Computed values

Rb6BaSnNb6O21 in R3; r²SCAN; elastic shear modulus: 48 GPa; Young's modulus of elasticity: 126 GPa
La2GeTe in R-3m; r2SCAN+rVV10; cell volume per atom: 32.5 Å³ per atom
wurtzite aluminum antimonide in P63mc, carriers: holes, per-atom: 0.05; r²SCAN; superconducting Tc at 0.05 holes/atom (r2SCAN): 0.0 K; r2SCAN superconducting transition temperature from anisotropic theory with 0.05 holes per atom: 0.0 K; EPC constant λ at a p-type doping level of 0.05 holes/atom (r2SCAN): 0.22; ω_log (r2SCAN, 0.05 holes/atom): 15.5 meV
(10-1) Mg11Cu2Sb8 surface in P-1; r²SCAN; surface energy σ: 0.47 J/m^2
GeSi2As3 in Cmc21; r2SCAN+rVV10; formation enthalpy: -0.07 eV per atom
tetragonal arsenic(V) oxide; r²SCAN; lattice thermal conductivity κa at 300 K from r2SCAN BTE calculations: 3.05 W/m·K; κph(300 K) parallel to b from the Peierls–Boltzmann equation at the r²SCAN level: 3.05 W/m·K; κph ∥ c (300 K, BTE, r2SCAN): 8.67 W/m·K; Λ50 at 300 K (phonon BTE, r2SCAN): 18.2 nm; κL (avg., isotopically pure, 300 K, r2SCAN-BTE): 4.94 W/m·K; four-phonon contribution to the total scattering rate of heat-carrying phonons at 300 K (BTE, r2SCAN): 14.7 %
Li4CuZnSi2 in I-42d; r²SCAN; crystallographic density Dx: 3.45 g/cm^3; energy relative to the most stable decomposition products: -1 meV atom⁻¹; cohesive energy of the solid: 2.93 eV per atom; density of states at the Fermi level: 0.19 per eV per atom
dolomite-type MgSn(BO3)2, temperature: 300, grain: 20, mass of: Mg, mass: 118.7; Boltzmann equation in the hybrid HSE06, with Mg's mass set to 118.7; coherence fraction κC/κL at 300 K (HSE06 phonon BTE, one element's mass changed): 1.72 %; four-phonon scattering fraction for heat-carrying phonons at 300 K (BTE, HSE06, one element's mass changed): 5.4 %; 50% heat accumulation mean free path Λ50 at 300 K from the Boltzmann transport equation (HSE06, mass substitution on one element): 55.8 nm; κ_lat(300 K) along the a axis from the BTE with HSE06 force constants and mass substitution on one element: 12.49 W/m·K; BTE-calculated LTC along the b axis at 300 K using the HSE06 hybrid functional with one element assigned a different mass: 12.49 W/m·K; κph parallel to c at 300 K from the Peierls–Boltzmann equation at the HSE06 level, with one element assigned a different mass: 10.03 W/m·K
Na2Hf3S6 in C2/m; r²SCAN; r.m.s. velocity on the Fermi surface: 5.72 10⁵ m/s; plasma energy along the a direction: 4.31 eV; b-axis plasma energy ħω_p: 4.34 eV; plasma frequency ωp along c: 1.59 eV
Bi2MoTe2 in R-3m; r2SCAN+rVV10; formation enthalpy: -0.02 eV per atom
MgRhIn in Fdd2; r²SCAN; formation enthalpy: -0.45 eV per atom
FGT in P63/mmc; r²SCAN; compression modulus: 39 GPa
beta1-NiZn; r²SCAN; formation enthalpy: -0.25 eV per atom
Ga2Sb2Te5 in P-3m1; r2SCAN+rVV10; cell volume per atom: 32.1 Å³ per atom
PdGaO2 in R-3m, (01-12) surface; r²SCAN; electron work function: 5.06 eV
SmTaO4 in P2/c; r²SCAN; formation enthalpy: -3.54 eV per atom
Li5Cu3Ti4O12 in C2/m; r2SCAN+U; elastic shear modulus: 55 GPa; Young's modulus of elasticity: 143 GPa
ZrBe2C2 in P-3m1; r²SCAN; cell volume per atom: 9.4 Å³ per atom
Be2SeS in P-4m2, temperature: 300; r2SCAN+rVV10; κph ∥ c (300 K, BTE, r2SCAN): 64.47 W/m·K
AlPON2 in C2/m, temperature: 300, grain: 20, mass of: Al, mass: 39.5; Boltzmann equation in PET-MAD, on a structure that the potential relaxed and DFT didn't, with Al's mass set to 39.5; κC/(κP + κC) at T = 300 K (MLIP-based phonon BTE, mass substitution on one element): 0.54 %; four-phonon scattering fraction for heat-carrying phonons at 300 K (BTE, MLIP, one element's mass changed): 3.0 %; phonon MFP at 50% κL accumulation at 300 K from the MLIP-based BTE with the atomic mass of one element modified: 101.1 nm; κ_lat(300 K) along the a axis from the BTE with MLIP force constants and mass substitution on one element: 37.39 W/m·K; lattice thermal conductivity along the b axis at 300 K from the Boltzmann transport equation using a machine-learning potential with the atomic mass of one element changed: 69.44 W/m·K; κ_lat,c (300 K, BTE, ML potential, mass substitution on one element): 49.83 W/m·K
WMoSe2S2 in P-6m2, carriers: holes; full matrix elements in PBEsol, on HSE06's bands; hole mobility calculated with full matrix elements: 970 cm²/Vs
HfTa2O7 in Pnna; r2SCAN, of the electrons alone, at long wavelengths; n_max − n_min: 0.081; n: 2.203
(111) Ru3Ge4As3 surface in Im-3m; r²SCAN; surface energy σ: 1.22 J/m^2
V3B7 in P6/m; r²SCAN; formation enthalpy: -0.67 eV per atom